{"formula": "Na11Nb4O16", "sg": "C2/m", "xc": "r2SCAN meta-GGA", "compression modulus [GPa]": 68}
{"formula": "Nd2Mn2O7", "sg": "Fd-3m", "xc": "r2SCAN meta-GGA", "compression modulus [GPa]": 198}
{"formula": "BiScO4", "sg": "P-1", "xc": "G0W0 from r²SCAN", "calculated G₀W₀ quasiparticle band gap [eV]": 2.29}
{"formula": "InCrNbO7", "sg": "Pca2_1", "xc": "r²SCAN+rVV10", "formation energy per atom [eV atom⁻¹]": -2.11}
{"formula": "Cu5C3N", "sg": "P3m1", "xc": "r²SCAN+rVV10", "density [g/cm^3]": 7.60, "formation energy with respect to competing phases [meV per atom]": 263, "cohesion energy [eV atom⁻¹]": 5.14, "electronic DOS g(E_F) [per eV per atom]": 0.27}
{"formula": "Sc2B3C", "sg": "Fmmm", "xc": "r2SCAN meta-GGA", "compression modulus [GPa]": 214}
{"formula": "AuHf30SbC15TeBr28", "sg": "Cm", "xc": "r2SCAN meta-GGA", "remark": "the magnetic order is undecided", "largest local moment [μ_B]": 0.60, "magnetisation μ_0M [T]": 0.01, "abs(P(E_F)) [%]": 4, "energy of the lowest non-ferromagnetic order relative to the ferromagnetic state [meV per magnetic atom]": 0.0}
{"formula": "RbVN2", "sg": "Pbca", "xc": "r²SCAN+rVV10", "density [g/cm^3]": 4.08, "formation energy with respect to competing phases [meV per atom]": -177, "cohesion energy [eV atom⁻¹]": 4.83}
{"formula": "SnAs", "sg": "Pbam", "xc": "r²SCANh", "calculated electronic band gap [eV]": 1.75}
{"formula": "LiTi6Nb12C15S6", "sg": "P-31m", "xc": "r2SCAN meta-GGA", "density [g/cm^3]": 5.82, "formation energy with respect to competing phases [meV per atom]": 47, "cohesion energy [eV atom⁻¹]": 6.89, "electronic DOS g(E_F) [per eV per atom]": 0.36}
{"formula": "LaScN2", "sg": "R-3m", "xc": "r2SCAN meta-GGA", "area-averaged γ of the equilibrium crystal shape (ECS) [J m-2]": 0.60, "dominant facet family's share of the equilibrium crystal shape (ECS) area [%]": 100, "equilibrium crystal shape (ECS) flatness": 1, "degree of elongation of the equilibrium particle shape": 1.02, "ECS sphericity": 0.81, "formation energy of a 5-nanometer particle [eV atom⁻¹]": -1.576}
{"formula": "Lu3CuO6", "sg": "P-1", "xc": "r²SCAN+U+rVV10", "V/N [Å³/atom]": 12.1}